Compound	System	Theory	Remark	E_sol vs. SrO (rock salt, consumed) and ZrO₂ (monoclinic, released) [eV per Sr]
free-standing (1̄11) slab of monoclinic (P21/c) ZrO₂ with 6 cation layers	with 2 H2O taken up on each face, doped with 1 Sr for Zr and 1 O vacancy per 44 Å² cell, dopants in the second cation layer	r²SCAN on r²SCAN+rVV10 geometries	not checked against measurements	1.284